Computed values

Formula, Space group, Functional, Remark, Result
monoclinic NaDyNiWO₆, "P2₁, #4", r²SCAN+U and HSE06, signs depend on the cell's orientation, "piezoelectric polarisation per unit strain, e14 0.05 C/m²; piezoelectric polarisation per unit strain, e16 0.21 C/m²; piezoelectric polarisation per unit strain, e21 0.54 C/m²; piezoelectric polarisation per unit strain, e22 0.46 C/m²; piezoelectric polarisation per unit strain, e23 0.40 C/m²; piezoelectric polarisation per unit strain, e25 -0.15 C/m²"
YZr4O9, P1, r²SCAN and PBEsol+U, signs depend on the cell's orientation, "piezoelectric polarisation per unit strain, e31 -0.98 C/m²; piezoelectric polarisation per unit strain, e32 -0.48 C/m²; piezoelectric polarisation per unit strain, e33 -0.22 C/m²; piezoelectric polarisation per unit strain, e34 -0.31 C/m²; piezoelectric polarisation per unit strain, e35 0.04 C/m²; piezoelectric polarisation per unit strain, e36 -0.30 C/m²"
monoclinic InGaCrF₆, "C2, #5", r²SCAN+U and HSE06, signs depend on the cell's orientation, "piezoelectric polarisation per unit strain, e34 0.09 C/m²; piezoelectric polarisation per unit strain, e36 0.10 C/m²"
hexagonal Ag₂HfF₆, "P6̄2m, #189", r²SCAN, signs depend on the cell's orientation, "piezoelectric polarisation per unit strain, e11 0.31 C/m²"
monoclinic BaSc₂F₈, "C2, #5", r²SCAN, signs depend on the cell's orientation, "piezoelectric polarisation per unit strain, e14 -0.48 C/m²; piezoelectric polarisation per unit strain, e16 0.14 C/m²; piezoelectric polarisation per unit strain, e21 0.18 C/m²; piezoelectric polarisation per unit strain, e22 0.63 C/m²; piezoelectric polarisation per unit strain, e23 0.08 C/m²; piezoelectric polarisation per unit strain, e25 -0.13 C/m²"
orthorhombic CaAg₂SiSe₄, "I222, #23", r²SCAN+rVV10 and r²SCAN, signs depend on the cell's orientation, "piezoelectric polarisation per unit strain, e14 0.59 C/m²; piezoelectric polarisation per unit strain, e25 0.18 C/m²; piezoelectric polarisation per unit strain, e36 0.59 C/m²"
BaGeB2S6, P1, r²SCAN, signs depend on the cell's orientation, "piezoelectric polarisation per unit strain, e21 -0.07 C/m²; piezoelectric polarisation per unit strain, e22 0.19 C/m²; piezoelectric polarisation per unit strain, e23 0.04 C/m²; piezoelectric polarisation per unit strain, e24 -0.07 C/m²; piezoelectric polarisation per unit strain, e25 -0.03 C/m²; piezoelectric polarisation per unit strain, e26 0.29 C/m²"
Ba2Ge5Si3O18, P-6, r²SCAN, signs depend on the cell's orientation, "piezoelectric polarisation per unit strain, e11 0.06 C/m²; piezoelectric polarisation per unit strain, e22 0.01 C/m²"